{"formula": "single germanium solute atom on a substitutional site 4.4 Å below the (10-11) surface of ruthenium", "xc": "rev-vdW-DF2", "height of Ge above the clean surface's top atoms [Å]": -4.37, "displacement of Ge from the lattice site [Å]": 0.01, "distance from Ge to the nearest Ru [Å]": 2.66, "Bader charge of Ge [e]": 0.24, "largest displacement of a host atom [Å]": 0.05}
{"formula": "Ge in place of one Si atom 0.3 Å below the Ni/Si-terminated NiSi(111) surface", "case": "axes b < a < c", "xc": "rev-vdW-DF2", "height of Ge above the clean surface's top atoms [Å]": -0.11, "displacement of Ge from the lattice site [Å]": 0.17, "distance from Ge to the nearest Ni [Å]": 2.33, "distance from Ge to the nearest Si [Å]": 2.60, "Bader charge of Ge [e]": 0.14, "largest displacement of a host atom [Å]": 0.06}
{"formula": "single Ge-for-Al substitution 2.2 Å under the mixed Al–Ir termination of IrAl(110)", "xc": "rev-vdW-DF2", "height of Ge above the clean surface's top atoms [Å]": -2.20, "displacement of Ge from the lattice site [Å]": 0.04, "distance from Ge to the nearest Ir [Å]": 2.47, "Bader charge of Ge [e]": 0.67, "largest displacement of a host atom [Å]": 0.10}
{"formula": "Ge substituting for one W atom at a depth of 3.1 Å in Si-terminated tetragonal WSi2(112)", "xc": "rev-vdW-DF2", "remark": "metastable, as a structure with a displaced host atom lies lower", "height of Ge above the clean surface's top atoms [Å]": -2.46, "displacement of Ge from the lattice site [Å]": 0.69, "distance from Ge to the nearest Si [Å]": 2.59, "distance from Ge to the nearest W [Å]": 2.78, "Bader charge of Ge [e]": 0.00, "largest displacement of a host atom [Å]": 1.02}
{"formula": "single Ge-for-Al substitution 4.9 Å under the mixed Al–Sc termination of Al3Sc(111)", "xc": "rev-vdW-DF2", "height of Ge above the clean surface's top atoms [Å]": -4.93, "displacement of Ge from the lattice site [Å]": 0.01, "distance from Ge to the nearest Sc [Å]": 2.80, "distance from Ge to the nearest Al [Å]": 2.92, "Bader charge of Ge [e]": -1.28, "largest displacement of a host atom [Å]": 0.08}
{"formula": "one Ge atom filling a single Mo vacancy 1.5 Å beneath the Si-terminated (110) facet of Mo3Si", "case": "Ge relaxes off the site", "xc": "rev-vdW-DF2", "height of Ge above the clean surface's top atoms [Å]": -0.43, "displacement of Ge from the lattice site [Å]": 1.10, "distance from Ge to the nearest Si [Å]": 2.42, "distance from Ge to the nearest Mo [Å]": 2.58, "Bader charge of Ge [e]": -0.31, "largest displacement of a host atom [Å]": 0.20}
{"formula": "Ge substituting for one Si atom at a depth of 1.9 Å in Si-terminated TaSi2(10-12)", "xc": "rev-vdW-DF2", "height of Ge above the clean surface's top atoms [Å]": -1.88, "displacement of Ge from the lattice site [Å]": 0.03, "distance from Ge to the nearest Si [Å]": 2.54, "distance from Ge to the nearest Ta [Å]": 2.59, "Bader charge of Ge [e]": -0.52, "largest displacement of a host atom [Å]": 0.12}
{"formula": "Ge-doped Rh(110) (one substitutional Ge in the topmost layer)", "xc": "rev-vdW-DF2", "height of Ge above the clean surface's top atoms [Å]": -0.01, "displacement of Ge from the lattice site [Å]": 0.01, "distance from Ge to the nearest Rh [Å]": 2.61, "Bader charge of Ge [e]": 0.34, "largest displacement of a host atom [Å]": 0.04}
{"formula": "Ge in place of one Mo atom 4.4 Å below the Mo(110) surface", "xc": "rev-vdW-DF2", "height of Ge above the clean surface's top atoms [Å]": -4.42, "displacement of Ge from the lattice site [Å]": 0.05, "distance from Ge to the nearest Mo [Å]": 2.72, "Bader charge of Ge [e]": -0.44, "largest displacement of a host atom [Å]": 0.05}
{"formula": "substitutional Ge at a top-layer Sc site of the Sc-terminated ScSi(010) surface", "case": "axes c < a < b", "xc": "rev-vdW-DF2", "remark": "run without spin, though it may be magnetic", "height of Ge above the clean surface's top atoms [Å]": -0.07, "displacement of Ge from the lattice site [Å]": 0.07, "distance from Ge to the nearest Si [Å]": 2.77, "distance from Ge to the nearest Sc [Å]": 3.08, "Bader charge of Ge [e]": -0.03, "largest displacement of a host atom [Å]": 0.07}
{"formula": "germanium replacing one ruthenium atom in the topmost atomic plane of the aluminum/ruthenium-terminated (110) surface of RuAl", "xc": "rev-vdW-DF2", "height of Ge above the clean surface's top atoms [Å]": 0.15, "displacement of Ge from the lattice site [Å]": 0.17, "distance from Ge to the nearest Al [Å]": 2.70, "distance from Ge to the nearest Ru [Å]": 2.86, "Bader charge of Ge [e]": -0.73, "largest displacement of a host atom [Å]": 0.16}
{"formula": "substitutional Ge at a top-layer Si site of the Si-terminated NbSi2(10-12) surface", "xc": "rev-vdW-DF2", "height of Ge above the clean surface's top atoms [Å]": 0.14, "displacement of Ge from the lattice site [Å]": 0.14, "distance from Ge to the nearest Si [Å]": 2.57, "distance from Ge to the nearest Nb [Å]": 2.70, "Bader charge of Ge [e]": -0.38, "largest displacement of a host atom [Å]": 0.02}
{"formula": "substitutional Ge at the Co site 4.1 Å below the Al/Co-terminated CoAl(110) surface", "xc": "rev-vdW-DF2", "height of Ge above the clean surface's top atoms [Å]": -4.02, "displacement of Ge from the lattice site [Å]": 0.12, "distance from Ge to the nearest Al [Å]": 2.55, "distance from Ge to the nearest Co [Å]": 2.73, "Bader charge of Ge [e]": -1.32, "largest displacement of a host atom [Å]": 0.21}
{"formula": "Ge in place of one Si atom in the top plane of the Si-terminated MnP-type RhSi(011) surface", "case": "axes b < a < c", "xc": "rev-vdW-DF2", "height of Ge above the clean surface's top atoms [Å]": 0.22, "displacement of Ge from the lattice site [Å]": 0.23, "distance from Ge to the nearest Rh [Å]": 2.47, "distance from Ge to the nearest Si [Å]": 2.62, "Bader charge of Ge [e]": 0.34, "largest displacement of a host atom [Å]": 0.05}
{"formula": "Ge in place of one N atom in the top plane of the N-terminated ε-TaN(10-11) surface", "case": "Ge relaxes off the site", "xc": "rev-vdW-DF2", "remark": "metastable, as the impurity lies lower away from the site", "height of Ge above the clean surface's top atoms [Å]": 1.06, "displacement of Ge from the lattice site [Å]": 1.08, "distance from Ge to the nearest Ta [Å]": 2.54, "Bader charge of Ge [e]": -0.66, "largest displacement of a host atom [Å]": 0.12}